Calculated properties

RPA on r2SCAN's orbitals run on extra Na atom in OSG (SiCOH) with a methyl group on every Si, charge state +1, averaged over cells (remark: not checked against measurements; the glass is a bond-switching model; from 1 of 3 cells) finished: change from r2SCAN in the barrier to migrate 10 Å from its lowest site = 0.01 eV
RPA on r2SCAN's orbitals run on interstitial Li in amorphous Zr2Al2O7, charge state +1, averaged over cells (remark: not checked against measurements; a learned potential made the glass; from 1 of 2 cells) finished: change from r2SCAN in the barrier to migrate 10 Å from its lowest site = 0.28 eV
RPA on r2SCAN's orbitals run on interstitial Cu in amorphous Zr2Al2O7, charge state +1, averaged over cells (remark: not checked against measurements; a learned potential made the glass; from 1 of 2 cells) finished: change from r2SCAN in the barrier to migrate 10 Å from its lowest site = -0.02 eV
RPA on r2SCAN's orbitals run on an extra Cu atom in amorphous ZrO2, charge +1, mean over cells (remark: not checked against measurements; a learned potential made the glass; from 1 of 3 cells) finished: change from r2SCAN in the barrier to migrate 10 Å from its lowest site = 0.08 eV
RPA on r2SCAN's orbitals run on interstitial Cu in amorphous La2Hf2O7, charge state +1, averaged over cells (remark: not checked against measurements; a learned potential made the glass; from 1 of 2 cells) finished: change from r2SCAN in the barrier to migrate 10 Å from its lowest site = 0.04 eV
RPA on r2SCAN's orbitals run on an extra Na atom in amorphous SiOCN with 11% H, charge +1, mean over cells (remark: not checked against measurements; the glass is a bond-switching model; from 1 of 3 cells) finished: change from r2SCAN in the barrier to migrate 10 Å from its lowest site = 0.01 eV
RPA on r2SCAN's orbitals run on Li interstitial in amorphous SiBCN with an H content of 8%, charge state +1, averaged over cells (remark: not checked against measurements; the glass is a bond-switching model; the guest binds to a flaw of the glass in some cells; from 1 of 3 cells) finished: change from r2SCAN in the barrier to migrate 10 Å from its lowest site = 0.01 eV
RPA on r2SCAN's orbitals run on an extra Cu atom in amorphous MgAl2O4, charge +1, mean over cells (remark: not checked against measurements; a learned potential made the glass; from 1 of 2 cells) finished: change from r2SCAN in the barrier to migrate 10 Å from its lowest site = -0.06 eV
RPA on r2SCAN's orbitals run on interstitial Al in amorphous Zn2SiO4, charge state +1, averaged over cells (remark: not checked against measurements; a learned potential made the glass; charge or spin leaves the guest in some cells; from 1 of 2 cells) finished: change from r2SCAN in the barrier to migrate 10 Å from its lowest site = 0.16 eV
RPA on r2SCAN's orbitals run on interstitial K in amorphous Al2O3, charge state +1, averaged over cells (remark: not checked against measurements; a learned potential made the glass; a lower path may be missing; from 1 of 4 cells) finished: change from r2SCAN in the barrier to migrate 10 Å from its lowest site = 0.11 eV
RPA on r2SCAN's orbitals run on interstitial Na in amorphous Si4O5N2, charge state +1, averaged over cells (remark: not checked against measurements; a learned potential made the glass; from 1 of 2 cells) finished: change from r2SCAN in the barrier to migrate 10 Å from its lowest site = 0.00 eV
RPA on r2SCAN's orbitals run on extra Al atom in porous OSG (SiCOH) with CH3:Si = 2:3, charge state +1, averaged over cells (remark: not checked against measurements; the glass is a bond-switching model; from 1 of 3 cells) finished: change from r2SCAN in the barrier to migrate 10 Å from its lowest site = 0.14 eV
RPA on r2SCAN's orbitals run on interstitial Na impurity in hydrogenated silicon nitride dielectric (amorphous SiN:H, [H] = 20 at.%), charge state +1, averaged over cells (remark: not checked against measurements; the glass is a bond-switching model; the guest binds to a flaw of the glass in some cells; from 1 of 4 cells) finished: change from r2SCAN in the barrier to migrate 10 Å from its lowest site = 0.00 eV
RPA on r2SCAN's orbitals run on an extra Cu atom in amorphous Si3N4, charge +1, mean over cells (remark: not checked against measurements; a learned potential made the glass; the guest binds to a flaw of the glass in some cells; from 1 of 4 cells) finished: change from r2SCAN in the barrier to migrate 10 Å from its lowest site = 0.21 eV
RPA on r2SCAN's orbitals run on interstitial Li in amorphous WO3, charge state +1, averaged over cells (remark: not checked against measurements; a learned potential made the glass; from 1 of 2 cells) finished: change from r2SCAN in the barrier to migrate 10 Å from its lowest site = -0.04 eV
RPA on r2SCAN's orbitals run on an extra K atom in amorphous SrTiO3, charge +1, mean over cells (remark: not checked against measurements; a learned potential made the glass; a lower path may be missing; from 1 of 2 cells) finished: change from r2SCAN in the barrier to migrate 10 Å from its lowest site = 0.03 eV
RPA on r2SCAN's orbitals run on interstitial Na in amorphous ZrSiO4, charge state +1, averaged over cells (remark: not checked against measurements; a learned potential made the glass; from 1 of 2 cells) finished: change from r2SCAN in the barrier to migrate 10 Å from its lowest site = -0.01 eV
RPA on r2SCAN's orbitals run on interstitial Na in amorphous Nb2O5, charge state +1, averaged over cells (remark: not checked against measurements; a learned potential made the glass; from 1 of 2 cells) finished: change from r2SCAN in the barrier to migrate 10 Å from its lowest site = -0.10 eV
RPA on r2SCAN's orbitals run on additional K atom in phosphosilicate glass (PSG) containing one P atom for every eight Si atoms, charge state +1, averaged over cells (remark: not checked against measurements; the glass is a bond-switching model; from 1 of 3 cells) finished: change from r2SCAN in the barrier to migrate 10 Å from its lowest site = 0.00 eV
RPA on r2SCAN's orbitals run on interstitial Na in amorphous Si2N2O, charge state +1, averaged over cells (remark: not checked against measurements; a learned potential made the glass; the guest binds to a flaw of the glass in some cells; from 1 of 3 cells) finished: change from r2SCAN in the barrier to migrate 10 Å from its lowest site = 0.01 eV